r²SCAN+rVV10 predicts that a C atom (in C4H12NO3Si; bonded to 2 H, N and C) of the adsorbed product of the step O-SiH2(NEt2)* + O3 → O-SiH2(NEtCHMe-OOOH)* (earlier: SiH2(NEt2)2 binds at O-H and loses NEt2 as HNEt2) on α-cristobalite SiO2(101) with 4.9 single silanols per nm² (coverage 0.61 per nm²) (remark: the product may have lower forms) has a bond length d(C-H) of 1.09 Å, a bond length d(C-N) of 1.47 Å, a d_C-C of 1.52 Å and a height z (z = 0 at the top heavy atom of the adsorbate-free surface) of 2.6 Å.
r²SCAN+rVV10 predicts that a C atom (in C2H5S; bonded to 2 H, C and S) of reacted EtSH (split into C2H5S (on Zn) and H2O (with OH from the slab, with no bond to the surface)) on hydroxylated ZnO(10-10) surface of wurtzite with 3.0 terminal OH, 3.0 bridging OH and 3.0 H2O molecules per nm² (surface coverage 0.75 nm⁻²) (remark: other products may be lower) has a bond length d(C-H) of 1.09 Å, a d_C-C of 1.52 Å, a bond length d(C-S) of 1.83 Å and a height z (z = 0 at the top heavy atom of the adsorbate-free surface) of 1.7 Å.
r²SCAN+rVV10 predicts that a C atom (bonded to 3 H and Si; one of 3 alike) of intact adsorbed SiMe3(NMe2) on bare β-Ga2O3(010) (coverage 0.73 per nm²) (remark: the surface is metastable, as it has a lower form) has a bond length d(C-H) of 1.09 Å, a bond length d(C-Si) of 1.86 Å and a height z (z = 0 at the top heavy atom of the adsorbate-free surface) of 2.3 Å.
r²SCAN+rVV10 gives a C atom (in C2H6N; bonded to 3 H and N; one of 2 alike) of reacted HfCp(NMe2)3 (split into C9H17HfN2 (on O) and C2H6N (on Sn)) on bare rutile SnO2(110) (coverage 0.78 per nm²) (remark: other products may be lower) a bond length d(C-H) of 1.10 Å, a bond length d(C-N) of 1.46 Å and a height z (z = 0 at the top heavy atom of the adsorbate-free surface) of 1.5 Å.
r²SCAN+rVV10 gives a C atom (bonded to 3 H and C; one of 2 alike) of intact adsorbed AlMe2(OiPr) on pristine (101) facet of anatase TiO2 (surface coverage 0.86 nm⁻²) a bond length d(C-H) of 1.09 Å, a d_C-C of 1.51 Å and a height z (z = 0 at the top heavy atom of the adsorbate-free surface) of 2.7 Å.
r²SCAN+rVV10 gives a C atom (in C5HF6O2, which has no bond to the surface; bonded to H and 2 C) of reacted hexafluoroacetylacetone (enol) (split into C5HF6O2 (with no bond to the surface) and H (on N)) on GaN(0001) with its top Ga layer fully capped by NH2 and NH3 in a 3:1 ratio (surface coverage 0.95 nm⁻²) (remark: the slab has an unscreened polarization field; other products may be lower) a bond length d(C-H) of 1.08 Å, a length of the shortest carbon–carbon bond of 1.39 Å, a longest C–C bond of 1.41 Å and a height z (z = 0 at the top heavy atom of the adsorbate-free surface) of 3.4 Å.
r²SCAN+rVV10 predicts that a C atom (in a molecule with no bond to the surface; bonded to 3 H and Pt; one of 3 alike) of intact adsorbed Pt(MeCp)Me3 on amorphous Al2O3 with 7.2 OH per nm² (coverage 0.90 per nm²) (remark: one small patch, and a learned potential made the glass; the surface is metastable, as it has a lower form) has a bond length d(C-H) of 1.09 Å, a bond length d(C-Pt) of 2.06 Å and a height z (z = 0 at the top heavy atom of the adsorbate-free surface) of 3.2 Å.
r²SCAN+rVV10 predicts that a C atom (bonded to 3 H and Si; one of 3 alike) of intact adsorbed SiMe3(OEt) on hydroxylated monoclinic ZrO2(-111), with 4.5 bridging OH per nm² (coverage 0.75 per nm²) (remark: a bond of the surface opens) has a bond length d(C-H) of 1.09 Å, a bond length d(C-Si) of 1.86 Å and a height z (z = 0 at the top heavy atom of the adsorbate-free surface) of 2.1 Å.
r²SCAN+rVV10 predicts that a C atom (bonded to 3 H and Si; one of 3 alike) of intact adsorbed SiMe3(NMe2) on clean (110) surface of In0.5Ga0.5As (surface coverage 0.69 nm⁻²) (remark: the alloy is an ordered stand-in) has a bond length d(C-H) of 1.09 Å, a bond length d(C-Si) of 1.86 Å and a height z (z = 0 at the top heavy atom of the adsorbate-free surface) of 3.3 Å.
r²SCAN+rVV10 predicts that a C atom (bonded to H, 2 C and Ru; C-C 1.44 to 1.47 Å, C-Ru 2.24 Å) of intact adsorbed (benzene)(1,3-cyclohexadiene)ruthenium on bare W(110) (coverage 0.88 per nm²) (remark: partly dissociated, with a bond stretched by over 18%) has a bond length d(C-H) of 1.09 Å and a height z (z = 0 at the top heavy atom of the adsorbate-free surface) of 2.8 Å.
r²SCAN+rVV10 gives a C atom (in C8H20N2OTa; bonded to 3 H and C; C-C 1.53 Å; one of 3 alike) of the adsorbed product of the step O-Ta(NtBu)(NEt2)2* + H2O → O-Ta(NtBu)(NEt2)(OH)* + HNEt2 (earlier: Ta(NtBu)(NEt2)3 binds at O-H and loses NEt2 as HNEt2) on hydroxylated monoclinic HfO2(-111) surface (2.3 terminal OH/nm², 2.3 bridging OH/nm²) (surface coverage 0.76 nm⁻²) (remark: the product may have lower forms) a bond length d(C-H) of 1.09 Å and a height z (z = 0 at the top heavy atom of the adsorbate-free surface) of 2.6 Å.
r²SCAN+rVV10 gives a C atom (in C2H3O2; bonded to 3 H and C) of reacted acetic acid (split into C2H3O2 (on In) and H (on O)) on OH-terminated bixbyite In2O3(111) with a bridging OH density of 3.4 nm⁻² (surface coverage 0.56 nm⁻²) (remark: other products may be lower) a bond length d(C-H) of 1.09 Å, a d_C-C of 1.51 Å and a height z (z = 0 at the top heavy atom of the adsorbate-free surface) of 2.4 Å.